Compound	Symmetry	Case	Theory	Result
MoP	P63/mmc	(10-10) surface, 8.3 Å film	PET-MAD-S 1.6 (machine-learned potential)	surface energy 1.67 J m⁻²
AuCu3-type Bi3La	-	(111) surface, 8.7 Å thick film	GGA-PBE	surface energy 0.38 J m⁻²
NbTa2Si6	No. 21	-	GGA-PBEsol	mean atomic volume 14.3 Å^3/atom
TaNb4N5	P-6m2	C substituting for N (site 3 of 3), 5% C	r2SCAN+SOC	electronic DOS in a window of about ±0.4 eV centered on the Fermi energy 0.199 states/eV per atom